Crystal & Symmetry & Case & Method & Remark & Result \\
\hline
amorphous InZnO_x (In/Zn = 1/3) & - & O atom (bonded to 4 Zn; 3.73 Å from the defect) at interstitial H (charge +1; as a hydroxyl; nearest metals Zn at 2.4 Å, Zn at 2.4 Å, Zn at 2.5 Å, Zn at 2.5 Å and In at 3.0 Å) & HSE06 on r2SCAN geometries & such values missed their lab check; a learned potential made the glass; includes a lasting rearrangement of the glass; the sign means little, as η is near 1 & C_Q (e²qQ/h) of ¹⁷O 2.62 MHz \\
cubic yttrium(III) oxide & - & O$_\text{i}$, μ$_{tot}$(q = -1) = 1 μB, μ$_{tot}$(q = -2) = 0 μB & DD-r2SCAN & one charge is never the lowest (negative U) & (-1/-2) CTL above the VBM 2.42 eV; (-1/-2) CTL below the CBM 4.40 eV \\
α-cristobalite SiO$_2$(101) surface with 4.9 single silanol groups per nm² & - & band of the Si-O stretch of OH bonded to Si (mixed with the bend of OH bonded to Si; motion of the slab's own bonds; the lower in wavenumber of 2 such; one mode per cell) at the reacting site before the step O-MoOCl3* + H → O-MoOCl2* + HCl (earlier: MoOCl4 binds at O-H and loses Cl as HCl), cell covering 1.6 square nanometres & PBEsol & not checked against measurements; less sure, as it couples to atoms that were held; rough, from few k-points & I$_{IR}$ per cell (in-plane, x + y) 620 km/mol \\
In$_2$O$_3$(111) (bixbyite, hydroxylated, bridging OH: 3.4 nm⁻²) & - & C atom (in C2H5O; bonded to 2 H, O and C) of the adsorbed product of the step OH* + EtOH → OEt* + H2O, at a coverage of 0.56/nm² & r2SCAN ΔSCF on r2SCAN+rVV10 geometries & the product may have lower forms & C 1s core-level binding energy (CLBE, from the surface's pre-adsorption vacuum level, aligned to one measured peak) 290.51 eV \\
Ni$_5$Al$_3$ with an amorphous structure & - & rapid quench from the liquid, moments initialised ferromagnetically & PBEsol & a learned potential made the glass & density 6.62 g/cm^3; volume change from the Cmmm crystal with as many atoms (uncertain by 0.5 points or more) 4 % \\
amorphous Ga-Zn oxide (Ga:Zn = 1:1) & - & O atom (bonded to 1 Ga and 2 Zn; 3.13 Å from the defect) at interstitial H (charge -1; as H on metal; nearest metals Zn at 1.6 Å, Ga at 2.1 Å, Ga at 2.4 Å, Zn at 3.0 Å and Zn at 3.1 Å) & LAK on r2SCAN geometries & such values missed their lab check; a learned potential made the glass; usually not the lowest form at this charge & C_Q (e²qQ/h) of ¹⁷O 4.63 MHz \\
anatase TiO2 & I41/amd & Mo on Ti's site & HSE06 & a further charge may be stable & highest stable charge q 2 e \\
H_O (one H on an O site) in amorphous In-Al-Zn oxide with In:Al:Zn = 3:1:2 & - & at E$_F$ = E$_{CBM}$, against ½O$_2$ and ½H$_2$ & DD-PBE0 & a learned potential made the glass; not checked against measurements; some of its traps are shallow in r2SCAN, and may ionise in a larger cell; at some sites another trap is over 1 eV lower & site-to-site standard deviation of the formation energy in charge state -1 0.68 eV \\